Simulation summary

| Formula | System | Functional | Remark | Distance of the departing oxygen atom from the attacked tungsten atom [Å] | W–S distance (attacked atom to the molecule's S) [Å] | S–H distance (S from the molecule, H the transferred atom) [Å] | d(O_leaving–H_transferred) [Å] |
|---|---|---|---|---|---|---|---|
| a-WO₃ | reaction W-O + H2S → W-SH + H-O of one molecule with one W-O bond, in the reactant complex for cleavage of one typical W–O bond (length 1.81 Å, W–O–W angle 124°, W center bound to 4 O, departing O to 2 W) | r2SCAN+rVV10 | a learned potential made the glass; its cells are open ones, with large voids | 1.84 | 2.81 | 1.34 | 3.35 |